First-principles data

Within r2SCAN, ordered Mg0.75Zn0.25 in Cmcm is found to have an unscreened Drude plasma energy of 6.22 eV, a minimum principal-axis bare plasma energy ħω_p,min of 6.00 eV, a lowest bulk plasmon energy of 11.35 eV, a negative of the ratio of the real to the imaginary part of the permittivity at 633 nm of 1.8, an absorptance averaged over the solar spectrum in the opaque limit of 15 % and a luminous transmittance T_lum for a 10 nm thin film of 16 %.
Within r2SCAN, LaPd5 in Cmmm is found to have an unscreened Drude plasma energy of 3.81 eV, a minimum principal-axis bare plasma energy ħω_p,min of 3.67 eV, a lowest bulk plasmon energy of 9.35 eV, an absorptance averaged over the solar spectrum in the opaque limit of 47 %, a luminous transmittance T_lum for a 10 nm thin film of 25 % and a hyperbolic spectral bandwidth Δ(ħω) of 0.00 eV.
Ca8Mg2Al in Imm2 was studied in r2SCAN, where its unscreened Drude plasma energy equals 2.40 eV, its minimum principal-axis bare plasma energy ħω_p,min equals 2.15 eV, its lowest bulk plasmon energy equals 9.38 eV, its negative of the ratio of the real to the imaginary part of the permittivity at 633 nm equals 1.0, its absorptance averaged over the solar spectrum in the opaque limit equals 32 % and its luminous transmittance T_lum for a 10 nm thin film equals 47 %.
Within r2SCAN+rVV10, Y6WTe2 in P-62m is found to have an unscreened Drude plasma energy of 2.05 eV, a minimum principal-axis bare plasma energy ħω_p,min of 1.91 eV, a lowest bulk plasmon energy of 14.63 eV, a negative of the ratio of the real to the imaginary part of the permittivity at 633 nm of 0.25, an absorptance averaged over the solar spectrum in the opaque limit of 47 % and a luminous transmittance T_lum for a 10 nm thin film of 30 %.
Within r2SCAN, TiCrRhGa in F-43m is found to have an unscreened Drude plasma energy of 2.86 eV, a lowest bulk plasmon energy of 15.26 eV, an absorptance averaged over the solar spectrum in the opaque limit of 51 %, a luminous transmittance T_lum for a 10 nm thin film of 18 % and an interband ε2 averaged over 800–2500 nm of 11.
Au4Sn3 in I-43d was studied in r2SCAN, where its unscreened Drude plasma energy equals 5.65 eV, its lowest bulk plasmon energy equals 11.38 eV, its negative of the ratio of the real to the imaginary part of the permittivity at 633 nm equals 1.2, its absorptance averaged over the solar spectrum in the opaque limit equals 19 %, its luminous transmittance T_lum for a 10 nm thin film equals 15 % and its interband ε2 averaged over 800–2500 nm equals 81.
Within r2SCAN, LaPt3AuB in P6/mmm is found to have an unscreened Drude plasma energy of 4.47 eV, a minimum principal-axis bare plasma energy ħω_p,min of 3.94 eV, a lowest bulk plasmon energy of 12.49 eV, a negative of the ratio of the real to the imaginary part of the permittivity at 633 nm of 0.15, an absorptance averaged over the solar spectrum in the opaque limit of 41 % and a luminous transmittance T_lum for a 10 nm thin film of 29 %.
TaPd4Zn5 in P4/mmm was studied in r2SCAN, where its unscreened Drude plasma energy equals 5.17 eV, its minimum principal-axis bare plasma energy ħω_p,min equals 5.01 eV, its lowest bulk plasmon energy equals 13.05 eV, its negative of the ratio of the real to the imaginary part of the permittivity at 633 nm equals 0.48, its absorptance averaged over the solar spectrum in the opaque limit equals 35 % and its luminous transmittance T_lum for a 10 nm thin film equals 29 %.
Within r2SCAN, YScAu4 in P4/mmm is found to have an unscreened Drude plasma energy of 4.45 eV, a minimum principal-axis bare plasma energy ħω_p,min of 4.21 eV, a lowest bulk plasmon energy of 10.90 eV, an absorptance averaged over the solar spectrum in the opaque limit of 49 %, a luminous transmittance T_lum for a 10 nm thin film of 24 % and a hyperbolic spectral bandwidth Δ(ħω) of 0.00 eV.
Within r2SCAN, Pd2SnBi in Pmmn is found to have an unscreened Drude plasma energy of 5.67 eV, a minimum principal-axis bare plasma energy ħω_p,min of 5.21 eV, a lowest bulk plasmon energy of 14.43 eV, a negative of the ratio of the real to the imaginary part of the permittivity at 633 nm of 1.1, an absorptance averaged over the solar spectrum in the opaque limit of 27 % and a luminous transmittance T_lum for a 10 nm thin film of 28 %.
ZrPd5Al4 in P4/mmm was studied in r2SCAN, where its unscreened Drude plasma energy equals 6.59 eV, its minimum principal-axis bare plasma energy ħω_p,min equals 4.90 eV, its lowest bulk plasmon energy equals 17.36 eV, its negative of the ratio of the real to the imaginary part of the permittivity at 633 nm equals 1.0, its absorptance averaged over the solar spectrum in the opaque limit equals 31 % and its luminous transmittance T_lum for a 10 nm thin film equals 52 %.
Within r2SCAN, Ca2Ag3Al in Fmmm is found to have an unscreened Drude plasma energy of 4.71 eV, a minimum principal-axis bare plasma energy ħω_p,min of 4.42 eV, a lowest bulk plasmon energy of 1.66 eV, a width of the transparent window on the high-energy side of the plasmon of 0.00 eV, a negative of the ratio of the real to the imaginary part of the permittivity at 633 nm of 1.1 and an absorptance averaged over the solar spectrum in the opaque limit of 26 %.
Within r2SCAN, La3Cu2Ga4 in C2/m is found to have an unscreened Drude plasma energy of 2.70 eV, a minimum principal-axis bare plasma energy ħω_p,min of 1.86 eV, a lowest bulk plasmon energy of 12.72 eV, an absorptance averaged over the solar spectrum in the opaque limit of 45 %, a luminous transmittance T_lum for a 10 nm thin film of 27 % and a hyperbolic spectral bandwidth Δ(ħω) of 0.00 eV.
Y3Mg3IrCuAg in P-6 was studied in r2SCAN, where its unscreened Drude plasma energy equals 3.28 eV, its minimum principal-axis bare plasma energy ħω_p,min equals 2.62 eV, its lowest bulk plasmon energy equals 12.19 eV, its negative of the ratio of the real to the imaginary part of the permittivity at 633 nm equals 0.48, its absorptance averaged over the solar spectrum in the opaque limit equals 36 % and its luminous transmittance T_lum for a 10 nm thin film equals 32 %.
Sr6Pt2Ag in P-31m was studied in r2SCAN, where its unscreened Drude plasma energy equals 2.35 eV, its minimum principal-axis bare plasma energy ħω_p,min equals 1.99 eV, its lowest bulk plasmon energy equals 9.70 eV, its negative of the ratio of the real to the imaginary part of the permittivity at 633 nm equals 0.88, its absorptance averaged over the solar spectrum in the opaque limit equals 43 % and its luminous transmittance T_lum for a 10 nm thin film equals 55 %.
Within r2SCAN, Pt5Ga2Al in Pbam is found to have an unscreened Drude plasma energy of 3.81 eV, a minimum principal-axis bare plasma energy ħω_p,min of 3.34 eV, a lowest bulk plasmon energy of 18.23 eV, a negative of the ratio of the real to the imaginary part of the permittivity at 633 nm of 0.24, an absorptance averaged over the solar spectrum in the opaque limit of 40 % and a luminous transmittance T_lum for a 10 nm thin film of 22 %.